Simulation summary

Task: estimate the PBEsol on r2SCAN geometries result for Sb impurity in columbium (space group Im-3m) (remark: the same calculation in r2SCAN missed its lab check on differences between solutes).
Answer: activation energy for vacancy-mediated diffusion at equilibrium, referenced to the most stable site 3.24 eV